DFT results

Nb2Mo2O11 [R-3m], sheet, 1 layer
functional: rVV10
formation energy per atom: -2.39 eV atom⁻¹

Cr<sub>2</sub>Co [I4/mmm], aluminum-on-cobalt substitution, 1/9 substitution
functional: HSE06
ΔE<sub>sub</sub>: -1.10 eV

In<sub>2</sub>Al<sub>2</sub>SeS<sub>3</sub> [Cm]
functional: PBEsol
remark: doubtful: the cell and its end members may not have kept one structure
E<sub>mix</sub> (ref. InAlS<sub>2</sub> and InAlSe<sub>2</sub>, both C2/m): 7.771 meV per atom

Y3Fe2B2N3 [I4/mmm], (100) surface, 5.1 Å film
functional: LDA
work function φ: 3.13 eV

Yb<sub>2</sub>OS<sub>2</sub> (010) surface [P2<sub>1</sub>/c], film thickness 10.0 Å
functional: r2SCAN
remark: 4f levels left out
valence band maximum below the vacuum level: 6.06 eV

Ti4Zn [I4/mmm], Nb substituting for Ti (next to 12 Ti), 1 in 20
functional: OFR2
remark: doubtful: it includes the strain energy of another functional's geometry
ΔE<sub>sub</sub>: 0.12 eV

β-quicksilver, neutral mercury vacancy, 32 atoms/cell
functional: HSE12s
density of states within about 0.4 eV of the Fermi energy: 0.210 states/eV per atom

CoPtCuAl5 [P4mm], (110) surface, 6.0 Å film
functional: PBEsol
surface formation energy: 1.54 J m⁻²

BaLaS<sub>2</sub>F (100) surface [P4/nmm], film thickness 8.3 Å
functional: r2SCAN
valence band maximum below the vacuum level: 5.25 eV

CuTe<sub>2</sub>Se<sub>2</sub> [C2/c]
functional: mBEEF
density of states within about 0.2 eV of the Fermi energy: 0.381 states/eV per atom

SnGe<sub>5</sub>C<sub>2</sub> [Pmm2]
functional: PBEsol
volume per atom: 16.8 Å³ per atom

HfZrCTe [P-3m1], titanium-on-hafnium substitution, 1/8 substitution
functional: BEEF-vdW
density of states within about 0.4 eV of the Fermi energy: 0.284 states/eV per atom

Cu<sub>4</sub>As [I4/m]
functional: r2SCAN+D3(BJ)
density of states within about 0.2 eV of the Fermi energy: 0.286 states/eV per atom

Zr<sub>8</sub>C<sub>4</sub>O [P-4m2], neutral interstitial oxygen, vs. pure elements, 26 atoms/cell
functional: SevenNet-l3i5 (machine-learned potential)
defect formation energy: -4.69 eV

CsCuS [Cmcm], P substituting for S, 1 in 12
functional: HSE06
length of lattice vector a: 5.354 Å
lattice parameter b: 14.99 Å
unit-cell edge length c: 5.217 Å
mean dopant-site bond length (CN = 2): 2.177 Å
change in average atomic volume: 0.560 %

InGa4P2As3 [I-4m2]
functional: r2SCAN
computed largest spacing between adjacent energy levels near the Fermi level: 1.089 eV
computed highest occupied to lowest unoccupied eigenvalue gap: 1.089 eV

FeCoNi<sub>4</sub> [Pmm2]
functional: SOGGA
density of states within about 0.2 eV of the Fermi energy: 1.074 states/eV per atom
DOS spin polarization near E<sub>F</sub>: -69.13 %
maximum atom-resolved spin moment: 2.671 μ_B

Rh<sub>2</sub>Ga<sub>2</sub>Ge [C2/m]
functional: r2SCAN
length of lattice vector a: 7.164 Å
lattice parameter b: 4.138 Å
unit-cell edge length c: 5.242 Å
mass density: 8.931 g/cm³
⟨d<sub>NN</sub>⟩: 2.516 Å
Ga–neighbour distance averaged over the 11 closest atoms: 2.789 Å

La<sub>2</sub>Ag<sub>3</sub>GaAl<sub>4</sub> [P-4m2]
functional: PBEsol
density of states within about 0.4 eV of the Fermi energy: 0.491 states/eV per atom

ZrSnGeSiO<sub>8</sub> [P1]
functional: MACE-MPA-0 (machine-learned potential)
volume per atom: 20.6 Å³ per atom

Mg<sub>4</sub>Se<sub>2</sub>I<sub>3</sub>Br [Cm]
functional: rVV10
remark: doubtful
electron effective mass m*: 0.38 m_0

Zr<sub>4</sub>NbZn<sub>5</sub> [P4/mmm], neutral zinc vacancy (site 3 of 3), 40 atoms/cell
functional: HSE06
density of states within about 0.4 eV of the Fermi energy: 0.458 states/eV per atom

uraninite (uranous oxide)
functional: PBEsol+U
maximum atom-resolved spin moment: 1.790 μ_B
measured: ordered moment 1.74 μB (fluorite, for U)

zinc monoxide (ZnO) [I4cm], (110)-oriented surface, film thickness 9.0 Å
functional: LDA
valence band maximum below the vacuum level: 6.30 eV
measured: ZnO (P63mc): ionisation energy 7.82 eV (photothreshold)